Simulation summary

[hybrid DFT (HSE06)] gallium phosphide (GaP), Cd_Ga–Cd_Ga, charge -1, spin 1/2, about C2v symmetry, nucleus: P with 4 Ga at 2.35 to 2.36 Å, 3.74 Å from the atom with the most spin, mean of 4 alike (remark: the isotropic part lacks core polarization): ³¹P A-tensor principal component of least magnitude = -0.08 MHz, middle principal phosphorus-31 HFC value by magnitude = -0.28 MHz, strongest principal phosphorus-31 hyperfine coupling = 24.1 MHz
[hybrid DFT (HSE06)] alpha-quartz GeO₂ (P3₁21), Hf_Ge–P_Ge, charge 0, spin 1/2, about C1 symmetry, nucleus: P with 4 O at 1.53 to 1.56 Å, part of the defect, 3.55 Å from the atom with the most spin (remark: this charge is never the stable one; the isotropic part lacks core polarization): ³¹P A-tensor principal component of least magnitude = -2.57 MHz, middle principal phosphorus-31 HFC value by magnitude = -5.98 MHz, strongest principal phosphorus-31 hyperfine coupling = -7.56 MHz